Computed values

transition-state theory on rev-vdW-DF2//r2SCAN+rVV10 predicts that (cyclopentadienyl)tris(dimethylamido)hafnium adsorbed on a full inhibitor layer of 2,2,6,6-tetramethyl-3,5-heptanedione (enol) (bound by Hthd + OH* → C11H19O2* + H2O; 1.4 per nm²), less one molecule per cell, on a-SiO$_2$ (4.1 OH/nm²) (1.45 nm² surface unit cell, gas-phase pressure of 10 Pa) (remark: not checked against measurements; one patch of a glass that a learned potential made; the slab has a lower form; with estimated vibrations) has a log10 of the equilibrium fractional coverage by the intact molecule at 250 °C, ignoring reactions of -7.2.
ωB97M-V//ωB97X-D3(BJ) gives the gas-phase dissociation EtCOMe⁺ → CH3C(O)CH2 + CH3⁺ (parent molecule: 2-butanone) (remark: not checked against measurements) a dissociation energy at 0 K of 3.94 eV.
ωB97X-D3(BJ) gives gaseous Zr(NMe2)2(OH)2⁻ (doublet, anion of: bis(dimethylamido)dihydroxozirconium) (remark: the ion is at best metastable) a Zr–N interatomic distance (central atom to ligand) of 2.137 angstrom, a Zr–O interatomic distance (central atom to ligand) of 2.044 angstrom, a θ_N-Zr-N of 94 deg, a min ∠N-Zr-O of 93 deg, a widest angle at zirconium between Zr–N and Zr–O bonds of 147 deg and a θ_O-Zr-O of 100 deg.
LC-ωPBE-D3(BJ)/SMD//B3LYP-D4 predicts that hydrolysis of the Ga–As bond in the GaAs cluster model Ga(OH)$_2$(H$_2$O)-AsH$_2$ by H2O in aqueous solution (no further explicit waters, etchant at 1 mol/L, hydrolysis) (remark: this method missed its lab check; no saddle was found, so a constrained structure stands in for it; includes the metal's uptake of water; the metal may hold too few waters) has a Gibbs energy of the Ga–As cleavage transition state (TS2) at 25 °C measured from the reactants at infinite separation of 74.8 kJ/mol.
BEEF-vdW on rescaled rev-vdW-DF2 geometries predicts that Ta(110) with one Ta atom 2.2 Å below the surface replaced by Ge (remark: the same calculation in rev-vdW-DF2 missed its lab check on pure metals) has an energy to replace one tantalum atom with germanium using the elemental solids as reservoirs of 0.11 eV and an energy change on moving the impurity to this site from an equivalent site 4.6 Å below the surface of 0.36 eV.
harmonic transition-state theory on r2SCAN+rVV10//rev-vdW-DF2 gives SiHCl* → SiCl* + H* on the Si-terminated tetragonal MoSi$_2$(112) surface (remark: the same calculation in rev-vdW-DF2 missed its lab check on barriers; the surface itself rearranges; the barrier may be too low, as DFT didn't follow the whole path) a log10 of the reverse reaction rate per site in s⁻¹ at unit coverages and 300 °C of 5.5.
ωB97X-D3(BJ) gives gaseous TiCl4(OH2) (name: aquatetrachlorotitanium) a Hirshfeld charge of the titanium atom of 0.39 e, a least positive Hirshfeld charge at a single Cl center of -0.16 e, a highest net charge on an individual chlorine atom from Hirshfeld population analysis of -0.13 e and a Hirshfeld charge on the aqua ligand of 0.19 e.
r2SCAN predicts that a W vacancy in a stack of amorphous SiO2 between W(110) electrodes with 1.8 more O per nm² (in the interfacial atomic layer of the electrode at interface 1, 2 O and 8 W nearest neighbours, areal density 8.8×10¹³ cm⁻²) (remark: one site in one model; only its sign was checked against measurements) has a shift in electron barrier height (positive if the EWF increases) of 0.07 eV.